Simulation summary

| formula | symmetry | system | theory | remark | result |
|---|---|---|---|---|---|
| YMnC2 | No. 194 | - | r2SCAN meta-GGA | - | density of states within about 0.4 eV of the Fermi level 0.332 states/eV per atom; spin polarisation near the Fermi level 8.46 %; largest spin moment on one atom 2.979 μB |
| HfTa5W6(001) surface | No. 71 | 6.8-Å-thick slab | GGA-PBEsol | - | density of states within about 0.2 eV of the Fermi level 0.987 states/eV per atom |
| CaMn4Ge6(001) surface | No. 121 | 4.4-Å-thick slab | HSE06 hybrid DFT | doubtful: it includes the strain energy of another functional's geometry | surface energy 0.7 J/m² |
| Pd2Al(001) surface | No. 62 | 3.9-Å-thick slab | GGA-PBEsol | doubtful | density of states within about 0.2 eV of the Fermi level 0.517 states/eV per atom |